Formula; Symmetry; Theory; γ_surf [J/m²]
NaOCN(011̄2) surface; No. 160; DFT (r2SCAN); 0.2
W₇Ta(101) surface; No. 123; DFT (r2SCAN); 3.9